Compound & Space group & System & Theory & Remark & Formation energy [eV] \\
\hline
orthorhombic Ge$_{10}$Si$_3$Sn$_3$ & Imm2, no. 44 & neutral H interstitial, 32-atom cell, from the pure elements & MACE-MPA-0 (machine-learned potential) & - & 0.83 \\
Ta2O5 & Cmmm & neutral Ta vacancy, 28-atom cell, O-rich & PBE & - & 3.18 \\
Ga2AlP2As & Imm2 & neutral As-on-Ga antisite (next to 4 P), 30-atom cell, from the pure elements & MACE-MPA-0 (machine-learned potential) & - & 1.96 \\
TaMoSe3Te & P3m1 & neutral Mo-on-Se antisite (site 1 of 3), 24-atom cell, from the pure elements & rev-vdW-DF2 & - & 3.50 \\
tetragonal AgAuCa$_2$Sb$_4$ & P$\bar{4}$m2, no. 115 & neutral vacancy on the Au sublattice, 32-atom cell, from the pure elements & PBEsol & - & 0.98 \\
trigonal Ga$_3$InSe$_4$ & P3m1, no. 156 & neutral Se interstitial, 32-atom cell, from the pure elements & PET-OMat-S+D3(BJ) (machine-learned potential) & - & 0.49 \\
trigonal HfS$_4$Zr & P$\bar{3}$m1, no. 164 & neutral O interstitial, under +1.5% of biaxial strain in the (0001) plane, 24-atom cell, from the pure elements & LDA & doubtful: it includes the strain energy of another functional's geometry & -1.90 \\
SnPtSSe3 & P3m1 & neutral Pt vacancy, 24-atom cell, from the pure elements & PET-OMAD-S (machine-learned potential) & doubtful: it includes the strain energy of another functional's geometry & 3.10 \\
SrCu2Sb2 & P4/nmm & neutral Cu-on-Sb antisite (4-fold site), 30-atom cell, from the pure elements & PBEsol & - & 0.71 \\
rhombohedral Cu$_4$Pt & R$\bar{3}$m, no. 166 & neutral vacancy on the Pt sublattice, 35-atom cell, Cu-rich & r2SCAN & doubtful: it includes the strain energy of another functional's geometry & 0.55 \\
LiAl & I41/amd & neutral Al vacancy, under -0.75% of biaxial strain in the (001) plane, 32-atom cell, Al-rich & PET-OMAD-S (machine-learned potential) & - & 0.88 \\
In2GaAlAs4 & R3m & neutral Ga-on-As antisite (next to 1 Al and 3 In), 32-atom cell, from the pure elements & LDA & doubtful & 1.71 \\
KHg2 & Imma & neutral Hg interstitial, 24-atom cell, K-rich & PBEsol & - & 0.98 \\
CSnTi$_2$ MAX phase & - & neutral Ti interstitial, 32-atom cell, from the pure elements & r2SCAN+rVV10 & doubtful: it includes the strain energy of another functional's geometry & 5.66 \\
orthorhombic lithium bisulfide (LiHS) & Ama2, no. 40 & neutral Li interstitial, 48-atom cell, from the pure elements & r2SCAN & doubtful: it includes the strain energy of another functional's geometry & 1.15 \\
monoclinic hafnium titanate (HfTiO$_4$) & Pc, no. 7 & neutral vacancy on the Hf sublattice, 24-atom cell, from the pure elements & r2SCAN & doubtful: it includes the strain energy of another functional's geometry & 17.27 \\
orthorhombic Hf$_2$LaO$_7$Y & Imma, no. 74 & neutral Hf-on-La antisite, 44-atom cell, from the pure elements & PBEsol & - & 2.59 \\
rhombohedral CHfNTi & R3m, no. 160 & neutral vacancy on the C sublattice, 28-atom cell, from the pure elements & PET-OMAD-S (machine-learned potential) & - & 1.76 \\
Sc3GaN4 & P4/mmm & neutral Ga-on-Sc antisite (site 2 of 2), 32-atom cell, from the pure elements & PET-MAD-S 1.6 (machine-learned potential) & - & 4.39 \\
Ge3Si3N8 & Pm & neutral Si vacancy (site 3 of 3), 28-atom cell, from the pure elements & PBE+D3(BJ) & doubtful: it includes the strain energy of another functional's geometry & 11.13 \\
layered lithium cobaltate & - & neutral Li interstitial, 28-atom cell, from the pure elements & WC & doubtful: it includes the strain energy of another functional's geometry & 1.51 \\
face-centered cubic platinum & - & neutral O interstitial, 27-atom cell, from the pure elements & SevenNet-0 (machine-learned potential) & - & 0.77 \\
hexagonal CdO$_3$Zn$_2$ & P6$_3$mc, no. 186 & neutral vacancy on the O sublattice (next to 3 Cd and 1 Zn), 48-atom cell, from the pure elements & r2SCAN+D3(BJ)-ATM & - & 2.30 \\
tetragonal MgO$_2$Zn & P4/mmm, no. 123 & neutral vacancy on the Zn sublattice, 32-atom cell, from the pure elements & LAK & doubtful: it includes the strain energy of another functional's geometry & 4.25 \\